DFT results

According to phonons alone in r²SCAN, at 300 K, Ho4Sb3Te (Pm-3m) has an electron mean free path λ at 300 K (r2SCAN) of 14.5 nm.
According to phonons alone in r²SCAN, at 300 K, Ho4Ir7Ge6 (Im-3m) has an electron mean free path λ at 300 K (r2SCAN) of 7.9 nm.
According to phonons alone in r²SCAN, at 300 K, ScTi2N3 (P-3m1) has an electron mean free path λ at 300 K (r2SCAN) of 4.8 nm.
According to phonons alone in r²SCAN, at 300 K, La3BiSe2 (P-3m1) has an electron mean free path λ at 300 K (r2SCAN) of 6.3 nm.